When F-substituted rutile TiO2(110) (initially bare, 1.7 O/nm² replaced, 2 F per O) (A = 1.15 nm² per surface cell) is calculated with r²SCAN+rVV10 (remark: a rebuilt layer, which a real surface needn't reach; from a provisional projection; sensitive to the slab's thickness), the mean ICOHP for F-Ti pairs where the added F binds to 1 Ti is -6.49 eV and the mean ICOBI per F–Ti bond, added F with 1 Ti neighbors is 0.97.

We ran r²SCAN+rVV10 on the initially clean (100) surface of TiN after 2.8 N per nm² have each been replaced by 3 F (A = 0.71 nm² per surface cell) (remark: a rebuilt layer, which a real surface needn't reach; from a provisional projection) and found that its mean ICOHP for F-Ti pairs where the added F binds to 2 Ti is -3.14 eV and its mean ICOBI per F–Ti bond, added F with 2 Ti neighbors is 0.37.